hafnium(IV) carbide (HfC) (space group Fm-3m), Ti solute, chemical-potential range limited by precipitation of the pure elements or by vacancies forming spontaneously, without other compounds as competing phases | optB86b-vdW on r2SCAN geometries (remark: the same calculation in r2SCAN missed its lab check; this route is in doubt) | equilibrium E_a for Hf-vacancy-assisted diffusion from the ground-state site, Hf-rich: 13.40 eV | equilibrium activation energy for diffusion by the Hf vacancy mechanism, relative to its most stable site (C-rich limit): 11.99 eV